DFT results

Hf3ZrS8 in C2/m
functional: r2SCAN50
remark: doubtful: it includes the strain energy of another functional's geometry
energy relative to the R-3m order: 0.040 meV/atom

AgCu₈ in I4/mmm, no. 139
functional: PET-OMat-S (machine-learned potential)
shear modulus (Hill average): 40.93 GPa
Young's modulus (Hill average): 111.4 GPa
elastic constant C11: 194.9 GPa
elastic constant C12: 84.55 GPa
elastic constant C13: 123.3 GPa
elastic constant C33: 150.8 GPa

CrNb4 in C2/m
functional: MACE-MPA-0 (machine-learned potential)
lowest optical phonon at the zone centre (negative if imaginary): 109.3 cm⁻¹

WMo2O8 in P-3m1
functional: LDA (VWN)
calculated band gap: 0.00 eV

Mg4IrPdIn2 in P-6m2
functional: GGA-PBEsol
formation energy: -0.36 eV/atom

HfZrPtCo in F-43m, no. 216
functional: MACE-MPA-0 (machine-learned potential)
remark: without LO-TO splitting
highest zone-center phonon frequency: 168 cm-1

V₂MoO₈ in Cmm2, no. 35, +1% biaxial strain in the (010) plane
functional: r²SCAN
longest distance from V to its first shell of neighbours: 1.989 Å
strain normal to the (010) plane: -0.552 %

TiIrCoAl in F-43m, no. 216
functional: GGA-PBEsol
lowest optical phonon at the zone centre (negative if imaginary): 187.9 cm⁻¹

MgHgZnTe₃ in Imm2, no. 44
functional: vdW-DF-C09
mean electron effective mass: 0.07 m_e

HfZr₂PtSe₈ in P1, no. 1
functional: HSE06+D3(BJ)
calculated band gap: 1.03 eV

Ag₈CuSn₃ in P3m1, no. 156
functional: OFR2
remark: doubtful
density of states within about 0.4 eV of the Fermi level: 0.361 states/eV per atom

Mn₃Ga in Pmm2, no. 25, at 4 GPa
functional: BEEF-vdW
remark: doubtful: it includes the strain energy of another functional's geometry
enthalpy relative to the P63/mmc structure: 83.39 meV/atom